Calculated properties

crystal & space group & case & theory & remark & M$_{tot}$ per cell [μB] & maximum local spin moment [μB] \\
\hline
InGaAl4Sb6 & Pm & neutral Ga vacancy, 48-atom cell & DFT (PBEsol) & doubtful & 0.122 & 0.021 \\
rhombohedral WSr$_{3}$O$_{6}$ & R$\bar{3}$, no. 148 & Ta incorporated on the W sublattice (site 1 of 2), 1 in 4 & r2SCAN meta-GGA & - & 1 & 0.097 \\
In5As3S3 & Pm & N substituting for S (2-fold site), 1 in 9 & DFT (PBEsol) & - & 1 & 0.760 \\
TiAgF6 & P-1 & neutral F vacancy (site 1 of 3), 32-atom cell & SOGGA & doubtful: the moment doesn't fit the electron count, so bands are partly filled on this k-mesh & 1.246 & 0.540 \\
GeS2 & I-42d & Re substituting for Ge, 1 in 10 & AM05 & - & 0.999 & 0.566 \\
GeGa4Se7 & Pc & neutral Ge vacancy, 48-atom cell & r2SCAN meta-GGA & - & 2 & 0.320 \\
Zr4S7Se & P3m1 & Ta substituting for Zr (site 2 of 4), 1 in 12 & rev-vdW-DF2 & doubtful & 0.255 & 0.066 \\
orthorhombic CsH$_{2}$I & Pmmn, no. 59 & S incorporated on the I sublattice, 1 in 8 & r2SCAN meta-GGA & - & 1 & 0.515 \\